{"compound": "gas-phase dissociation SiH2(OtBu) → SiH2 + OtBu", "method": "CCSD(T)//ωB97X-D3(BJ)", "remark": "not checked against measurements", "bond dissociation energy at 0 K [eV]": 3.79}